Compound  Theory  Remark  Log10 of the binding constant at 25 °C
reaction [Ru(H2O)6]²⁺ + NH3 ⇌ [Ru(NH3)(H2O)5]²⁺ + H2O in aqueous solution  PBE0-D3(BJ)/SMD//B3LYP-D4 with no outer waters  the same calculation in ωB97M-V/SMD missed its lab check; the method's mean absolute error on like measurements is 8.8 log units  11.1